## hydroxylated hexagonal La₂O₃(0001) with a surface OH concentration of 10.0 × 10¹⁴ cm⁻², F atom (bonded to La of the surface; accepting 3 H bonds from O) of reacted XeF2 (split into Xe (with no bond to the surface) and 2 × F (on La)), coverage 0.83 per nm²
r²SCAN ΔSCF on r²SCAN+rVV10 geometries results
remark: not checked against measurements; one of several forms of this termination; the surface is metastable, as it has a lower form; other products may be lower
F 1s binding-energy shift excluding final-state relaxation, relative to F bound to Xe in gaseous XeF₂: -3.79 eV

## bilayer of GaSe-type GaInS2 (S-In-Ga-S from the bottom) on HfSe2 in AbC CbbC stacking, sites lettered from the bottom, anions in capitals, strained to a common lattice
optB86b-vdW results
remark: not checked against measurements
dipole potential step (upper vacuum relative to lower vacuum): 394.6 mV

## C dangling bond (three Si back bonds) near the interface of SiO₂ with the polar faces of 4H-SiC, 0.8 Å into the 4H-SiC from interface 2, the C face, (000-1), of 4H-SiC against SiO2, total charge -1, reaction: C-H + H in a bond of the channel → bare C + H2
HISS results
remark: one path at one site in one model; the bonds that change differ from those named; only one step of a longer route, starting from an intermediate; the same calculation in HSE06 missed its lab check
EFS − EIS: 1.61 eV

## the reaction Ru(EtCp)(dmpd)* → Ru(CH3C(CH)CHC(CH2)CH3)(EtCp)* + H* on Ru(0001) precovered with 7.5 CO per nm², 1.59 nm² cell, dmpd: 2,4-dimethylpentadienyl
RPBE//rev-vdW-DF2 results
remark: the reactant is unbound in this method, so this means little
forward barrier Ea,fwd, referenced to the adsorbed reactant: 0.65 eV

## the gas-phase ligand exchange TaH2I3 + BH3 → TaH3I2 + BH2I
collision-limit rate theory on r²SCAN-D4//ωB97X-D3(BJ) results
remark: not checked against measurements; no saddle was found, and the real rate may be far lower; the pair may be trapped as a complex
decadic logarithm of an upper limit on the reaction rate constant in cm³ per molecule per second at 100 °C in the high-pressure limit: -19.3
decadic logarithm of an upper limit on the reaction rate constant in cm³ per molecule per second at 200 °C in the high-pressure limit: -16.8
decadic logarithm of an upper limit on the reaction rate constant in cm³ per molecule per second at 300 °C in the high-pressure limit: -15.1
decadic logarithm of an upper limit on the reaction rate constant in cm³ per molecule per second at 400 °C in the high-pressure limit: -13.9

## α-quartz silica (space group #154), As on the Si site complexed with Al on the Si site (As_Si–Al_Si), net spin 1 μB at charge +1 and 0 μB at charge 0
DD-r²SCAN results
(+1/0) donor level above the valence band: 2.14 eV
(+1/0) donor level below the conduction band: 8.44 eV

## SiH₂I₂* → SiHI₂* + H* step on a CoSi(100) slab with Co/Si termination and 2.6 acac per nm² already adsorbed, 1.56 nm² cell, acac: acetylacetonate
rev-vdW-DF2 results
remark: this method missed its lab check on clean surfaces' barriers
activation barrier for the back reaction starting from separately adsorbed products: 0.34 eV
transition-state level on the energy profile, with the gas-phase reactant as zero: -0.92 eV

## zinc-blende ZnSe (space group F-43m), Si on Zn's site, charge +2, no free-carrier scattering, 1e20 defects/cm³
r²SCAN + T-matrix and Boltzmann transport results
remark: this method missed its lab check on dopants that give free carriers; the defect's scattering is probably a little low
lattice thermal conductivity κL at 200 K: 19.9 W m⁻¹ K⁻¹
lattice thermal conductivity κL at 400 K: 10.3 W m⁻¹ K⁻¹
lattice thermal conductivity κL at 600 K: 6.81 W m⁻¹ K⁻¹